First-principles data

| formula | space group | functional | powder-averaged static SHG coefficient [pm/V] | largest static nonlinear optical coefficient d for parallel polarisations [pm/V] |
|---|---|---|---|---|
| NaAsP2S6 | No. 1 | r²SCAN, static, by perturbation theory | 38.00 | 86.14 |
| NbOCl | R3m | r²SCAN, static, by perturbation theory | 82.60 | 110.40 |
| Cs2TeSe2 | No. 36 | r²SCAN, static, by perturbation theory | 219.57 | 362.93 |
| KNaTeS2 | Cmc21 | r²SCAN, static, by perturbation theory | 314.35 | 534.53 |
| NbTaO2I4 | No. 1 | r²SCAN, static, by perturbation theory | 14.43 | 24.41 |